We ran r2SCAN on LaSc2Al3 (space group P4/mmm) and found that its reflectance at 450 nm is 58 %, its reflectance at 550 nm is 60 %, its reflectance at 633 nm is 60 % and its reflectance at 650 nm is 60 %.

We ran r2SCAN on Au4InSn12 (space group Im-3) and found that its reflectance at 450 nm is 74 %, its reflectance at 550 nm is 71 %, its reflectance at 633 nm is 70 % and its reflectance at 650 nm is 70 %.

We ran r2SCAN on La6CO3N2 (space group C2/m) and found that its reflectance at 450 nm is 16 %, its reflectance at 550 nm is 12 %, its reflectance at 633 nm is 13 % and its reflectance at 650 nm is 15 %.

When HfNb2Ir (space group F-43m) is calculated with r2SCAN, the reflectance at 450 nm is 63 %, the reflectance at 550 nm is 60 %, the reflectance at 633 nm is 59 % and the reflectance at 650 nm is 60 %.

We ran r2SCAN on YMgIr2Ga2 (space group P-3m1) and found that its reflectance at 450 nm is 48 %, its reflectance at 550 nm is 54 %, its reflectance at 633 nm is 58 % and its reflectance at 650 nm is 59 %.

When Sc2Rh3Pt3 (space group Pmmm) is calculated with r2SCAN, the reflectance at 450 nm is 57 %, the reflectance at 550 nm is 47 %, the reflectance at 633 nm is 61 % and the reflectance at 650 nm is 63 %.

We ran r2SCAN on NiPdPt2 (space group R-3m) and found that its reflectance at 450 nm is 65 %, its reflectance at 550 nm is 69 %, its reflectance at 633 nm is 71 % and its reflectance at 650 nm is 71 %.

We ran r2SCAN on CaCu2AlSi (space group Imm2) and found that its reflectance at 450 nm is 49 %, its reflectance at 550 nm is 51 %, its reflectance at 633 nm is 49 % and its reflectance at 650 nm is 49 %.